Calculated properties

| Formula | Symmetry | Method | Second-order elastic constant C11 [GPa] | Second-order elastic constant C12 [GPa] | Second-order elastic constant C13 [GPa] | Second-order elastic constant C22 [GPa] | Second-order elastic constant C23 [GPa] | Second-order elastic constant C33 [GPa] |
|---|---|---|---|---|---|---|---|---|
| triclinic Ba4Ge2Te5Se3 | P1 | r2SCAN+rVV10 | 53.1 | 17.7 | 16.3 | 45.8 | 21.0 | 50.8 |